Simulation summary

Compound	Case	Theory	Remark	Result
RhO(chd) adsorbed on Rh(111)	chd: 1,3-cyclohexadiene	optB88-vdW//rev-vdW-DF2	the same calculation in rev-vdW-DF2 missed its lab check	formation energy w.r.t. Rh(s) + CH₄(g) + H₂O(g) + H₂(g) 5.80 eV
CHCHO adsorbed on the Mo (321) facet	-	optB88-vdW//rev-vdW-DF2	the same calculation in rev-vdW-DF2 missed its lab check	formation energy w.r.t. CH₄(g) + H₂O(g) + H₂(g) 0.65 eV
interstitial O in amorphous InGaZnO4 (cooled at 3 K/ps)	at a site where it rests at charge 0 as a peroxide ion, with O bonded to Ga at 2.02 Å, In at 2.22 Å, and O bonded to In at 2.16 Å, In at 2.24 Å, Fermi level at the conduction band minimum, against ½O2	HSE06 (relaxed in HSE06)	a learned potential made the glass; not checked against measurements, and a related check on crystals missed; one site in one model	defect formation energy E^f[X^q] for q = 0 1.28 eV; defect formation energy E^f[X^q] for q = -1 0.49 eV; defect formation energy E^f[X^q] for q = -2 -0.81 eV
CH₃CHC(O)CHCCHCHCH adsorbed on the Ru (0001) facet	-	rev-vdW-DF2	this method missed its lab check	formation energy w.r.t. CH₄(g) + H₂O(g) + H₂(g) 5.91 eV
SiH₃SiH₂ on acac-precovered Ir(111) (1.9 acac/nm²)	1.61 nm² cell, acac: acetylacetonate	optB88-vdW//rev-vdW-DF2	the same calculation in rev-vdW-DF2 missed its lab check on clean surfaces; an adsorbed state may be short-lived; only a state on top of the layer, and a chemisorbed one may have been missed	ΔEf [SiH₄(g)/H₂(g) reference] 1.31 eV
TiI2 adsorbed on Al-terminated γ-TiAl(110)	-	optB88-vdW//rev-vdW-DF2	the same calculation in rev-vdW-DF2 missed its lab check	formation energy, ΔE_form, using solid Ti, HI gas and H₂ gas as references -3.95 eV
SiHCl2 adsorbed on Si-terminated C54-TiSi2(111) precovered with 10.3 Cl per nm²	1.36 nm² cell	rev-vdW-DF2	this method missed its lab check on clean surfaces; the surface itself rearranges; the layer rearranges into a higher form than its reference, and a lower one may exist; an adsorbed state may be short-lived; the layer has a lower arrangement that the search missed; may include a further rebuilding of the surface	formation energy w.r.t. HCl(g) + SiH₄(g) + H₂(g) -1.78 eV; adsorption energy relative to that on the clean surface (positive = destabilized) 0.52 eV
CH₃CC on the Al/Co-terminated (110) surface of CoAl	-	r²SCAN+rVV10//rev-vdW-DF2	the same calculation in rev-vdW-DF2 missed its lab check; the slab's lower magnetic state isn't used	ΔEf [CH₄(g)/H₂(g) reference] 2.99 eV